hybrid DFT (HSE06) predicts that CuAg3Hg2Si2S8 (space group P1, no. 1) has a mean distance from Ag to its 4 nearest neighbours of 2.553 Å.
MS1 predicts that rhodium-site silicon in RhSn2 (space group I4/mcm, no. 140) (1 in 8) (remark: doubtful: it includes the strain energy of another functional's geometry) has a substitution energy of 2.7 eV.